Crystal & Space group & Case & Functional & Remark & Fault energy [mJ/m²] \\
\hline
Pb & Fm-3m & inclusion of four hexagonally stacked layers on (111), both faces together & LDA on r2SCAN geometries & not checked against measurements & 99.6 \\
CdSe & P6$_{3}$mc & deformation-type intrinsic stacking fault (I2) on (0001) & LDA on r2SCAN geometries & - & -6.0 \\
intrinsic stacking fault lying in the (111) plane of random substitutional fcc Ag$_{0.5}$Pd$_{0.5}$ & - & before any segregation & RPBE on r2SCAN geometries & the same calculation in r2SCAN missed its lab check & 47.9 \\
GaSb & F-43m & (111) intrinsic stacking fault & r2SCAN with an RPA correction & - & 42.5 \\
InN & P6$_{3}$mc & I3 (T2) fault on the (0001) plane & PBEsol on r2SCAN geometries & not checked against measurements & 68.0 \\
SiC & P6$_{3}$mc & (0001) double Shockley stacking fault (6,2), 4H polytype, Zhdanov notation read towards the Si face, free-hole concentration p = 2×10²⁰ cm⁻³ & HSE06 on r2SCAN geometries & not checked against measurements & 10.5 \\
Ru & Fm-3m & coherent twin interface on the (111) plane, in-plane biaxial strain of −2% (negative = compressive) & PBEsol on r2SCAN geometries & not checked against measurements & -165 \\
intrinsic stacking fault lying in the (111) plane of random substitutional fcc Cu$_{0.917}$Ga$_{0.083}$ & - & before any segregation & r²SCAN & this method missed its lab check & 5.4 \\